First-principles data

Pb$_2$SnTiO$_6$ in Pmm2, no. 25 was studied in TPSS, where its electron effective mass equals 0.76 m_e.
Within DFT (PBEsol), Na$_5$LiS$_6$ in Amm2, no. 38 (+2.4% biaxial strain in the (010) plane) is found to have an electron effective mass of 0.36 m_e.
Within WC, ScAlN$_2$ in R3m, no. 160 (+1.5% biaxial strain in the (10-10) plane) is found to have an electron effective mass of 1.81 m_e.
Within DFT (PBEsol), Na$_2$BiNbO$_6$ in R3, no. 146 (on the lattice of Na2TaNbO6) is found to have an electron effective mass of 0.51 m_e.
Within DFT (PBEsol), Ca$_2$YTaF$_{12}$ in C222, no. 21 (remark: doubtful) is found to have an electron effective mass of 8.76 m_e.
Within DFT (PBEsol), Ga3AlB2N6 in Cm (at 8 GPa) is found to have an electron effective mass of 0.44 m_e.
Hf3ZrO8 in Pmm2 (+1.5% biaxial strain in the (010) plane) was studied in DFT (PBEsol) (remark: doubtful: the result may have an error that comes from the set-up or the analysis), where its electron effective mass equals 0.98 m_e.
Within DFT (PBE), Na$_3$LiS$_4$ in P-3m1, no. 164 (+2.4% biaxial strain in the (0001) plane, other dimensions held) is found to have an electron effective mass of 0.72 m_e.